- Mg₂GeS₄ in Pnma, (100) facet, outermost layer Mg, subsurface 2 S: r2SCAN surface energy per unit area 0.5 J/m^2
- LuNi₀.₇₅Rh₀.₂₅O₃ in Pnma, random solid solution: r2SCAN+U E_mix -9.0 meV atom⁻¹, interaction parameter Ω -0.240 eV per shared site, total spin moment per atom 0.15 Bohr magnetons per atom, volumetric mass density 9.16 g/cm³, V/V_Vegard − 1 1.3 %
- PuSnCl₅ in P2₁/m: r2SCAN+rVV10 exfoliation energy per unit area 13.5 meV/Å², energy of exfoliation 60 meV atom⁻¹, ionisation energy I of the free-standing layer 6.27 eV
- Cu₂CdSnSe₂S₂ in C2, substitutional N on the S site (N_S), in the growth regime where the defect forms most readily: r2SCAN with HSE06 band edges E_f(q = 0, E_F = E_VBM) 3.27 eV, E_f(q = -1, E_F = E_VBM) 3.36 eV
- NiPdSi2 in P21/m, dilute B solute on Si's site: r2SCAN solution enthalpy at the solid solubility limit 1.41 eV, change in volume on solute incorporation -6.6 Å³ per solute atom
- Zr(AsO₄)F in C2/m, (010) facet, outermost layer O, subsurface ZrAsO₂F: r2SCAN surface energy per unit area 0.5 J/m^2
- stannite Cu2CdSnSe4 in I-42m, Sn on Cu's site: r2SCAN with HSE06 band edges (remark: further charges may be stable) number of singly occupied orbitals in the +3 charge state 0.00, number of singly occupied orbitals in the +2 charge state 1, number of singly occupied orbitals in the +1 charge state 0.00
- Ba₂Sn₃O₈ in C2/m, Ba vacancy (V_Ba): r2SCAN with HSE06 band edges full width at half maximum of the emission band at room temperature for electron capture at charge -1 0.65 eV
- beta-calcium nitride, (011̄2) facet, outermost layer Ca, subsurface N, from the bulk band edges: r2SCAN IP 3.1 eV
- Pr₆N₃S₄Br in Pnma, (101) facet, outermost layer S (out of PrNS), subsurface Pr, Pr, S, N, Pr₂NS₂, S, Pr, PrN (out of PrNS) and Pr, from the bulk band edges: HSE06 (remark: 4f levels left out) IP 5.4 eV
- Ba3Sn2O7 in I4/mmm, N on O's site, site 8g at 0 0.5 0.1: r2SCAN with HSE06 band edges ZPL (h⁺ capture at q = -1) 2.33 eV, Franck-Condon shift d_FC for capture of a hole by a center of charge -1 0.87 eV, average phonon energy for hole capture in charge state -1 47 meV, lower-bound estimate of the Huang–Rhys parameter S for hole trapping in charge state -1 18.8, classical barrier for nonradiative hole capture in charge state -1 0.60 eV, PL band maximum ħω_max for radiative capture of a VBM hole in charge state -1 1.45 eV
- Ca₈Al₃ in P1̄, (11̄0) facet, outermost layer Ca, subsurface Ca and Ca₂Al₂: r2SCAN surface energy per unit area 0.7 J/m^2